First-principles data

| crystal | case | method | remark | solute-induced increase in specific grain boundary resistance [fΩ m²] | RA product [fΩ m²] | mean electron reflection probability [%] | Landauer–Büttiker conductance per unit area [×10¹⁵ S/m²] |
|---|---|---|---|---|---|---|---|
| Ru_Al at the Σ5(210)[001] STGB in RuAl (CsCl structure) | 0.84 solutes per nm² of boundary | r2SCAN + Landauer transport | this method missed its lab check on pure metals' clean boundaries; what a magnetic solute adds depends strongly on the functional; the functionals differ on the solute's moment; may not be converged | 0.14 | 1.94 | 72.2 | 0.3714 |
| bcc W Σ3 (112)[11̄0] coherent twin boundary with Ru at the boundary | substitutional at W site, 1.36 solute atoms/nm² | PBEsol + Landauer transport | the same calculation in r2SCAN missed its lab check on pure metals' clean boundaries; the functionals differ widely on the added resistance; may not be converged | 0.001 | 0.965 | 47.1 | 0.4878 |
| Cu_Si substitutional defect at the (101) twin boundary of MnP-type NiSi | 0.99 solutes per nm² of boundary | LAK + Landauer transport | the same calculation in r2SCAN missed its lab check on pure metals' clean boundaries; a lower structure may exist; may not be converged | 0.39 | 2.15 | 57.0 | 0.2656 |
| Ru at the Σ7 (321)[-111] symmetric tilt grain boundary in fcc Ir | substituting for Ir, 1.21 solute atoms per nm² | LAK + Landauer transport | the same calculation in r2SCAN missed its lab check on pure metals' clean boundaries; the solute hardly binds there; the solute's site lies off the boundary plane; may not be converged | 0.027 | 0.843 | 62.4 | 0.7407 |
| N at the [11̄0] Σ19 (331) symmetric tilt GB in fcc Cu | interstitially segregated, 3.59 solute atoms per square nanometre | LAK + Landauer transport | the same calculation in r2SCAN missed its lab check on pure metals' clean boundaries; may not be converged | 0.283 | 0.547 | 38.7 | 0.7085 |